DFT results

1. Nb segregated at the Σ5 (210)[001] symmetric tilt grain boundary in fcc Cu, solute on the Cu site 2.6 Å away from the interface plane, boundary area of 0.86 nm² per solute atom: r2SCAN (remark: this method missed its lab check) segregation energy from a substitutional site in bulk Cu (negative if bound) -0.25 eV